{"formula": "BaMnWHfO6", "sg": "F-43m", "xc": "DFT-PBE", "calculated bandgap [eV]": 0.0}
{"formula": "Sn3Ca2BaO9", "sg": "P4/mmm", "xc": "DFT-PBE", "heat of formation [eV/atom]": -2.1}
{"formula": "NiCoB", "sg": "Fmmm", "case": "-1.2% biaxial strain in the (100) plane", "xc": "DFT-PBEsol", "unit cell dimension a [Å]": 4.196, "lattice parameter b [Å]": 6.852, "unit-cell parameter c [Å]": 6.903, "D_calc [g/cm3]": 8.597, "mean distance to the closest neighbouring atom [Å]": 2.092, "shortest center-to-vertex distance in the Ni coordination polyhedron [Å]": 2.096}
{"formula": "HfSnO4", "sg": "Cmmm", "xc": "DFT-PBEsol", "minimum optical phonon frequency ω_min at the Γ point (imaginary modes negative) [cm^-1]": 119.2, "average high-frequency dielectric constant": 4.523}
{"formula": "Al2PAs", "sg": "R3m", "case": "+2% biaxial strain in the (0001) plane", "xc": "GW (G₀W₀@PBEsol)", "calculated direct gap Eg,dir [eV]": 2.639}
{"formula": "NbTaP2", "sg": "Pc", "case": "-0.75% biaxial strain in the (001) plane", "xc": "DFT (LDA)", "cell volume per atom [Å3/atom]": 15}
{"formula": "LaHf3Bi5", "sg": "P-62m", "xc": "PET-OMat-S (machine-learned potential)", "cell volume per atom [Å3/atom]": 41}
{"formula": "CuAg2LiSe2", "sg": "P-6m2", "xc": "PBE+SOC", "remark": "doubtful: it includes the strain energy of another functional's geometry", "heat of formation [eV/atom]": -0.2}
{"formula": "ThCr2Si2-type Co2LaP2", "sg": "I4/mmm", "xc": "DFT-PBEsol", "cell volume per atom [Å3/atom]": 15}
{"formula": "WV", "sg": "Cmmm", "xc": "DFT (LDA)", "minimum optical phonon frequency ω_min at the Γ point (imaginary modes negative) [cm^-1]": 224.1}
{"formula": "TaNbS8", "sg": "P422", "xc": "TPSS", "density of states within about 0.2 eV of the Fermi energy [states/eV per atom]": 0.250}
{"formula": "MnTe", "sg": "Fm-3m", "xc": "DFT-PBE", "remark": "not the ground state", "DOS at the Fermi level [states/eV per atom]": 0.754, "mean carrier speed at the Fermi energy [10⁵ m/s]": 5.225, "spin polarization near EF [%]": -34.93, "largest local spin magnetic moment μ_spin [Bohr magnetons]": 4.007, "experimental value": "MnTe (NiAs type, P63/mmc): ordered moment = 5 μB (for Mn)"}